rev-vdW-DF2 run on N2 adsorbed on Ir(111)-(2×2)-O with 0.25 ML O in fcc hollows, associative (non-dissociative) adsorption at 0.98 nm⁻² finished: shortest bond from adsorbate N to surface Ir = 1.94 Å
rev-vdW-DF2 run on NH3 adsorbed on a bare IrO2(110) slab, associative (non-dissociative) adsorption at 0.83 nm⁻² (remark: the thin slab distorts) finished: shortest bond from adsorbate N to surface Ir = 2.08 Å
rev-vdW-DF2 run on N2 adsorbed on Al/Ir-terminated IrAl(110) finished: shortest N–Ir bond length between adsorbate and surface = 1.95 Å, d(N–N) in the adsorbate = 1.12 Å